Simulation summary

r²SCAN+rVV10 run on hydroxylated monoclinic HfO2(-111) surface (2.3 terminal OH/nm², 2.3 bridging OH/nm²), surface O atom (bonded to 2 Hf, and to Nb of the adsorbate; 0.6 Å below the adsorbate-free surface's top heavy atom) beside intact adsorbed NbCl5, coverage = 0.76/nm2 (remark: a bond of the surface opens) finished: shortest bond length O-Hf = 2.19 Å, longest bond length O-Hf = 2.29 Å, bond length O-Nb (to the adsorbate) = 1.86 Å